Calculated properties

At the r²SCAN with HSE06 band edges level, a vanadium substitutional on zirconium in PZT 50/50 (No. 160) (remark: this method missed its lab check on levels) shows a zero-phonon energy for hole capture at a centre of charge 0 of 2.14 eV, a dFC (hole capture, initial charge state 0) of 0.96 eV, a mean energy of the phonons coupled to hole capture by a centre of charge 0 of 62 meV, a classical activation energy for non-radiative capture of a hole by the defect with charge 0 of 0.36 eV and a full width at half maximum of the emission band at room temperature for hole capture at charge 0 of 0.63 eV.
At the HSE06 level, a sodium substitutional on boron (Na_B) in cubic boron arsenide (No. 216) (remark: not converged with the cell's size) shows a zero-phonon energy for hole capture at a centre of charge -1 of 1.04 eV, a dFC (hole capture, initial charge state -1) of 0.35 eV, a mean energy of the phonons coupled to hole capture by a centre of charge -1 of 39 meV, a classical activation energy for non-radiative capture of a hole by the defect with charge -1 of 0.34 eV, a PL peak position for radiative hole capture by the -1 charge state of 0.69 eV and a full width at half maximum of the emission band at room temperature for hole capture at charge -1 of 0.34 eV.
According to HSE06, a magnesium substitutional on molybdenum (Mg_Mo) in 2H-molybdenum disulfide (No. 194) (remark: the carriers may be the host's own) has a zero-phonon energy for hole capture at a centre of charge -2 of 0.89 eV, a dFC (hole capture, initial charge state -2) of 0.02 eV, a PL peak position for radiative hole capture by the -2 charge state of 0.87 eV and a full width at half maximum of the emission band at room temperature for hole capture at charge -2 of 0.07 eV.
According to r²SCAN with HSE06 band edges, iron in an interstitial position (Fe_i) in cassiterite (tin dioxide) (remark: a lower state may be missing; an unsure finite-size correction) has a zero-phonon energy for hole capture at a centre of charge +2 of 1.62 eV, a dFC (hole capture, initial charge state +2) of 1.04 eV, a mean energy of the phonons coupled to hole capture by a centre of charge +2 of 59 meV, a lower limit on the Huang–Rhys factor for hole capture by a center of charge +2 of 17.6 and a classical activation energy for non-radiative capture of a hole by the defect with charge +2 of 0.08 eV.